DFT results

[DFT-r2SCAN] beta-Zr2N2S, (11-20) surface, 5.4 Å film (remark: doubtful: it includes the strain energy of another functional's geometry): surface energy = 1.5 J/m2
[DFT-PBEsol] trigonal titanium dioxide (P3_121), (10-11) surface, 3.9 Å film (remark: doubtful: it includes the strain energy of another functional's geometry): surface energy = 0.6 J/m2; vs lab value: TiO2 (rutile, P42/mnm): mean surface energy = 2.2 J/m² (calorimetry)
[DFT-PBE] NiAs-type chromium antimonide, (11-20) surface, 6.0 Å film: surface energy = 1.1 J/m2
[DFT-PBE] Ti5Nb (Cm), (010) surface, 7.1 Å film: surface energy = 1.9 J/m2